Simulation summary

Within r2SCAN+rVV10, Sn at the coincidence interface of Mo(110) with two sheets of graphene (one solute atom per 1.12 nm², matched at 16:22 surface cells, rotated by 6.2°, graphene strained by -0.1% and -2.6%) (remark: the same calculation in r2SCAN missed its lab check; an idealized interface, with no sites tried inside the graphene) is found to have a Rice-Wang cohesion enhancement per segregant atom on the graphene fracture face (negative values indicate embrittlement) of 3.96 eV and a ΔW_sep per unit area, solute residing on the graphene fracture face of 0.57 J m⁻².